## ω-Nb [P6/mmm]
SCAN results
density of states within about 0.2 eV of the Fermi level: 0.934 states/eV per atom
mean Fermi velocity: 4.818 10⁵ m/s

## NbWS3Se [P3m1]
optB86b-vdW results
density of states within about 0.2 eV of the Fermi level: 0.450 states/eV per atom

## Nb3Co2NiSi3 [P3m1]
r2SCAN results
density of states within about 0.2 eV of the Fermi level: 0.497 states/eV per atom

## K2BiNbO6 [Pmm2], on the lattice of K2TaNbO6
LAK results
density of states within about 0.2 eV of the Fermi level: 0.073 states/eV per atom

## TiNbSi4 [F222], -0.75% biaxial strain in the (001) plane
PBEsol results
density of states within about 0.2 eV of the Fermi level: 0.259 states/eV per atom
energy relative to the unstrained cell: 2.042 meV/atom
mean in-plane stress, positive in tension: -2.900 GPa

## CuAlSn [I4mm]
PBE results
density of states within about 0.2 eV of the Fermi level: 0.376 states/eV per atom
mean Fermi velocity: 11.64 10⁵ m/s

## ScTaCd2As2 [F222]
r2SCAN results
density of states within about 0.2 eV of the Fermi level: 0.711 states/eV per atom

## YCd3 [Fm-3m]
LDA results
density of states within about 0.2 eV of the Fermi level: 0.309 states/eV per atom
mean Fermi velocity: 8.537 10⁵ m/s